| crystal | symmetry | system | theory | result |
|---|---|---|---|---|
| CuSi2P3 | Imm2 | -3% biaxial strain in the (100) plane, other dimensions held | DFT (r2SCAN) | strain-induced change in total energy 28.00 meV/atom; mean in-plane normal stress in the tension-positive convention -8.790 GPa |
| ordered Si0.5Sn0.5 | P6_3mc | at 1 GPa | PBE0@PBE | computed smallest direct gap 1.405 eV |